Computed values

- C₂MnSc₂ in C2/m: r2SCAN real part of the complex refractive index at 589 nm 2.812, real part of the complex refractive index at 193 nm 1.480, imaginary refractive index (193 nm) 1.784
- silicon monotelluride in Imma, in the unit cell of SiSe: LDA DOS within ~0.2 eV of EF 0.288 states/eV per atom, avg. Fermi velocity vF 4.761 10⁵ m/s
- Cu₂Fe₄Ti₅Zr in I4/mmm: LDA DOS within ~0.4 eV of EF 0.918 states/eV per atom
- AsSc₄SeTe₂ in I4/mmm: SOGGA E_form -1.30 eV/atom
- AlCoRu₆ in Pm-3: PBEsol+DMFT maximum dynamically screened moment of a d shell in the paramagnetic state 0.734 μB, max. instantaneous d moment 1.628 μB, quasiparticle mass renormalisation 1.498
- Al₂As₅B₄Sb in Cm: SevenNet-l3i5 (machine-learned potential) Voigt–Reuss–Hill shear modulus 40.23 GPa, VRH-averaged elastic modulus E 102.8 GPa, VRH Poisson's ratio 0.277, empirically estimated Vickers hardness 6.075 GPa, polycrystalline longitudinal sound velocity 5.235 km/s, isotropic aggregate VS 2.908 km/s
- N₂NbTa₃Zr₂ in P4mm, (001) biaxial strain, ε = -0.8%: r2SCAN cell length a 3.295 Å, c 11.24 Å, density 11.52 g/cc, ⟨dNN⟩ 2.310 Å, distance from niobium to the closest atom in its first coordination shell 2.802 Å, longest Nb bond length in the first coordination shell 2.853 Å
- N₇Ti₅WZr in R3m: PBEsol volume per atom 9.7 A^3/atom